1. K2TeBr6 (I4/m): PBEsol formation enthalpy -1.17 eV atom⁻¹
2. MoMnAs (P4/nmm, No. 129): PBEsol total magnetic moment per atom 0.00 μB/atom
3. MnAuNiAl (Pmmm, No. 47): LDA (remark: not the ground state) volume 12.9 Å3/atom
4. Cu2TiSeTe2 (Cmc2_1, No. 36), under uniaxial strain of -1.5% in the [010] direction: PBEsol calculated band gap 0.00 eV